{"formula": "BaSnS₂", "sg": "Pmn2₁, no. 31", "xc": "r2SCAN+rVV10 shifted to the HSE06 gap", "calculated absorption edge offset above Eg [eV]": 0.01, "threshold energy for direct absorption of 10 per micrometer [eV]": 2.39, "α at 589 nm (direct transitions only) [per μm]": 6.3, "maximum theoretical PV efficiency for a 0.5-micrometer-thick absorber (direct absorption only) [%]": 32.8}